Calculated properties

Crystal, System, Method, Remark, Result
the reaction cyclo[CH(CH2CH3)CH2CH2CH2CH2CH2]* → cyclo[C(CH2CH3)CH2CH2CH2CH2CH2]* + H* on Ru(10-11), -, RPBE//rev-vdW-DF2, -, energy of the transition state relative to the gas-phase reactant 1.70 eV
MoOCl4(ads) → MoOCl3(ads) + Cl(ads) on Mo(321) at an O precoverage of 10.8 nm⁻², 1.11 nm² cell, optB88-vdW//rev-vdW-DF2, "the same calculation in rev-vdW-DF2 missed its lab check on clean surfaces' barriers; the barrier may be too high, as the path starts above the reactants' lowest state; the layer rearranges into a higher form than its reference, and a lower one may exist", "energy of the transition state relative to the gas-phase reactant -2.46 eV; energy of the transition state less that on the clean surface, both relative to the gas 4.25 eV"
dissociation of adsorbed HCOOH into adsorbed HCOO and H on Rh(111) with 1.9 preadsorbed Cp ligands per nm², 1.57 nm² cell, r2SCAN+rVV10//rev-vdW-DF2, the same calculation in rev-vdW-DF2 missed its lab check on clean surfaces' barriers; any barrier to entering the layer is left out; the slab's lower magnetic state isn't used, energy of the transition state relative to the gas-phase reactant -0.64 eV